Simulation summary

Task: estimate the HSE result for Sc on Y's site in cubic Y2O3 (Ia-3) (charge +1, spin 1/2, on the Y site with 6 O at a mean 2.28 Å, about C1 symmetry, nucleus: Y with 6 O at 2.22 to 2.34 Å, 2.34 Å from the atom with the most spin) (remark: the isotropic part lacks core polarization).
Answer: isotropic ⁸⁹Y hyperfine coupling a 7.33 MHz and axial ⁸⁹Y hyperfine coupling b (A∥ = a + 2b) -0.25 MHz